Simulation summary

Ca3Au2Ga9 (space group Immm, orthorhombic); r2SCAN meta-GGA; theoretical density 7.08 g/cm3; energy above the convex hull of competing phases 43 meV atom⁻¹; cohesive energy (E_coh) 3.26 eV atom⁻¹; density of states at the Fermi energy 0.23 per eV per atom
CsReO4 (space group Pbcn, orthorhombic); r²SCAN+rVV10; theoretical density 4.90 g/cm3; energy above the convex hull of competing phases 29 meV atom⁻¹; cohesive energy (E_coh) 5.40 eV atom⁻¹; vs experiment: CsReO4 (orthorhombic H0_4, Pnma): density 4.99 g/cm³
Li5MgNbN4 (space group Pmmn, orthorhombic); r2SCAN meta-GGA; theoretical density 3.02 g/cm3; energy above the convex hull of competing phases -9 meV atom⁻¹; cohesive energy (E_coh) 4.16 eV atom⁻¹
Cu2Hg2CdBe3Al2Te10 (space group C2); r²SCAN+rVV10; theoretical density 6.02 g/cm3; energy above the convex hull of competing phases 13 meV atom⁻¹; cohesive energy (E_coh) 3.12 eV atom⁻¹
Ni9Te8 (space group P-6m2, hexagonal); r2SCAN meta-GGA; theoretical density 8.55 g/cm3; cohesive energy (E_coh) 3.61 eV atom⁻¹; density of states at the Fermi energy 0.608 per eV per atom
BaCd18Zn17Se36 (space group P-4m2, tetragonal); HSEsol; theoretical density 5.53 g/cm3; energy above the convex hull of competing phases 34 meV atom⁻¹
Ta2FeOsAl2 (space group Cmcm); r2SCAN meta-GGA; theoretical density 12.32 g/cm3; energy above the convex hull of competing phases 48 meV atom⁻¹; cohesive energy (E_coh) 6.37 eV atom⁻¹; density of states at the Fermi energy 0.66 per eV per atom
Sr5CuIn2 (space group Ima2, orthorhombic); r2SCAN meta-GGA; theoretical density 4.05 g/cm3; energy above the convex hull of competing phases 38 meV atom⁻¹; cohesive energy (E_coh) 2.52 eV atom⁻¹; density of states at the Fermi energy 0.54 per eV per atom
MgCr9Te10 (space group P-3m1); r2SCAN meta-GGA; theoretical density 6.12 g/cm3; energy above the convex hull of competing phases 43 meV atom⁻¹; cohesive energy (E_coh) 3.22 eV atom⁻¹; density of states at the Fermi energy 0.37 per eV per atom
RuAs (space group Pm-3m, cubic); r2SCAN meta-GGA; theoretical density 10.23 g/cm3; energy above the convex hull of competing phases 412 meV atom⁻¹; cohesive energy (E_coh) 4.51 eV atom⁻¹; density of states at the Fermi energy 1.04 per eV per atom
MgIn4Te4 (space group P-3m1); r²SCAN+rVV10; theoretical density 6.31 g/cm3; energy above the convex hull of competing phases 41 meV atom⁻¹; cohesive energy (E_coh) 2.97 eV atom⁻¹; density of states at the Fermi energy 0.35 per eV per atom
NdRhO3 (space group Cmcm, orthorhombic); r2SCAN meta-GGA; theoretical density 8.23 g/cm3; energy above the convex hull of competing phases 45 meV atom⁻¹